Calculated properties

[r2SCAN meta-GGA] K2IrCl5·H2O in Pnma: volume per atom = 21 Å³ per atom
[r2SCAN meta-GGA] In3Cu8Mg in P3m1: d_NN(Cu–Cu) = 2.45 Å, shortest Cu–In distance = 2.79 Å, shortest Mg–Cu distance = 2.81 Å
[HSE06 hybrid DFT] CrCaBaF7 in P21/c: largest magnitude of the magnetisation integrated over one Cr-centred atomic sphere = 2.41 μ_B
[r2SCAN meta-GGA] CaTi2O2(PO4)2 in Fdd2: computed lowest direct bandgap = 3.06 eV
[r2SCAN meta-GGA] CuCaP2 in Cmcm: CIE L* = 73, colour parameter a* = 5, CIE 1976 b* coordinate = 8, chroma in the CIE L*a*b* colour space = 10
[r2SCAN meta-GGA] In12ScY3 in P4/mmm: 4d-projected local density of states at the Fermi level per eV per yttrium atom = 0.57, 3d-projected local density of states at the Fermi level per eV per scandium atom = 0.77, 5s-projected local density of states at the Fermi level per eV per indium atom = 0.13, 5p-projected local density of states at the Fermi level per eV per indium atom = 0.27
[r2SCAN meta-GGA] AlIn2Ba2 in C2/m: Im ε_inter at ħω = 0.5 eV = 36, Im ε_inter at ħω = 0.75 eV = 27, Im ε_inter at ħω = 1 eV = 21, Im ε_inter at ħω = 1.25 eV = 18, Im ε_inter at ħω = 1.5 eV = 16, Im ε_inter at ħω = 2 eV = 17
[r²SCAN+rVV10] Ga2Te2S in Cc: conduction-band effective mass = 0.39 m_0